orthorhombic MoO3 (Pnma, orthorhombic)
functional: HSE06
computed monolayer energy gap: 3.15 eV

(001)-oriented orthorhombic Ag(AsF6)F surface (Pnma, orthorhombic), 2 F termination above F, As (out of AsF2), F, 2 F (out of AsF2) and F
functional: r2SCAN
remark: The electron affinity lies outside the usual range, so it may be wrong
perpendicular relaxation of the outermost fluorine atoms away from the slab's central plane: -0.25 angstrom

bixbyite Y2O3 (Ia-3, cubic), Ru interstitial migration, +2 charge state
functional: r2SCAN
remark: At the highest saddle the closed shell isn't the lowest electronic state; If the spin changes on the way, to 2 unpaired electrons, the barrier in r2SCAN could be as low as 3.00 eV; If the spin changes on the way, to 2 unpaired electrons, the barrier in HSE06 could be as low as 3.08 eV; If the spin changes on the way, to 4 unpaired electrons, the barrier in r2SCAN in the smaller cell could be as low as 3.35 eV
three-dimensional migration energy: 3.83 eV

(10-12)-oriented trigonal BiFeIrO6 surface (P-31c, trigonal), O termination above O, O and O
functional: r2SCAN
sphere-integrated magnetic moment of the topmost iridium atoms: 0.24 μ_B
sphere-integrated magnetic moment of the topmost iron atoms: 3.63 μ_B

Ba2CuGe2O7 (P-421m), (110) surface, ending in Ba over 2 O, from the bulk band edges
functional: r2SCAN
electron affinity (EA): 2.61 eV

BaZr0.238Sn0.762O3 (Pm-3m, cubic), random-alloy phase
functional: r2SCAN
atomic volume: 14.3 A^3/atom

sinoite (Si2N2O), F(O)-F(O) associate
functional: HSE06
metastable charge-state transition level (+2/+1) referenced to the VBM: 3.98 eV
metastable charge-state transition level (+2/+1) under the CBM: 2.62 eV
metastable charge-state transition level (+1/0) referenced to the VBM: 2.61 eV
metastable charge-state transition level (+1/0) under the CBM: 4.00 eV
metastable charge-state transition level (0/-1) referenced to the VBM: 5.01 eV
metastable charge-state transition level (0/-1) under the CBM: 1.60 eV

(100)-oriented orthorhombic Ba2CrO4 surface (Pnma, orthorhombic), O (out of BaO) termination above Ba (out of BaO) and Ba
functional: r2SCAN+U
perpendicular relaxation of the outermost oxygen atoms away from the slab's central plane: -0.25 angstrom

monoclinic Lu(SeO3)F (P2_1/m, monoclinic), excess electron self-trapped as a small polaron
functional: r2SCAN
self-trapping energy E_ST: 1.26 eV
energy level below the conduction band minimum: 3.49 eV
lattice distortion energy: 2.23 eV
activation energy for hopping: 0.68 eV

rhombohedral DyOF, Dy(i)
functional: r2SCAN with HSE06 band edges
E_ZPL (hole capture, initial charge +2): 4.18 eV
Franck–Condon relaxation energy on hole trapping by the +2 charge state: 0.85 eV
mean energy of the phonons coupled to hole capture by a centre of charge +2: 59 meV
HR factor S, lower limit (h⁺ capture, charge state +2): 14.4
classical activation barrier to radiationless hole capture at a centre of charge +2: 3.28 eV
emission maximum assuming radiative hole capture by a center of charge +2: 3.33 eV

(110)-oriented monoclinic Ba2Hf3O8 surface (C2/m, monoclinic), O termination above O and Ba, from the bulk band edges
functional: r2SCAN
electron affinity (EA): 0.81 eV

hexagonal KNbS2 (P6_3/mmc, hexagonal), Cl(S)
functional: r2SCAN with HSE06 band edges
charge-state transition level (+1/0) referenced to the VBM: 0.79 eV
charge-state transition level (+1/0) under the CBM: 0.49 eV

(1-10)-oriented triclinic Ni9O10 surface (P-1, triclinic), O termination above Ni, O, Ni and O, from the bulk band edges
functional: r2SCAN+U
electron affinity (EA): 4.96 eV

BaPdTe (P63/mmc), (10-11) surface, ending in half a plane of Ba over Pd
functional: r2SCAN+rVV10
perpendicular relaxation of the outermost barium atoms away from the slab's central plane: -0.34 angstrom

monoclinic IrSiS (P2_1/c, monoclinic), V(S), at the allowed chemical potentials that minimize its formation energy
functional: r2SCAN with HSE06 band edges
remark: further charges may be stable
energy of defect formation with the Fermi level at the gap centre: 2.93 eV

CdGeN2 (Pna21), C on N's site, site 4a at 0.11 0.16 0.42
functional: r2SCAN with HSE06 band edges
E_ZPL (hole capture, initial charge -1): 1.48 eV
Franck–Condon relaxation energy on hole trapping by the -1 charge state: 0.36 eV
mean energy of the phonons coupled to hole capture by a centre of charge -1: 52 meV
HR factor S, lower limit (h⁺ capture, charge state -1): 7.0
classical activation barrier to radiationless hole capture at a centre of charge -1: 0.87 eV
emission maximum assuming radiative hole capture by a center of charge -1: 1.12 eV